Task: estimate the r2SCAN result for Rb2LiGaF6 (space group #166).
Answer: isochoric specific heat at 298 K 0.602 J/(g K)

Q: What does r2SCAN give for ScAl2CON (space group #166)?
A: The isochoric specific heat at 298 K is 0.715 J/(g K).